Calculated properties

the gas-phase dissociative ionization e⁻ + PH2(SiMe3) → PH(SiMe3) + H⁺ + 2 e⁻ was studied in ωB97M-V//ωB97X-D3(BJ) (remark: not checked against measurements), where its thermochemical threshold energy at 0 K equals 16.95 eV. Within ωB97M-V//ωB97X-D3(BJ), the gas-phase dissociative electron attachment e⁻ + dmp → (CH3)2NCH2CH2CH⁻ + H (parent molecule: 3-dimethylaminopropyl radical) (remark: not checked against measurements) is found to have a thermochemical threshold energy at 0 K of 3.96 eV.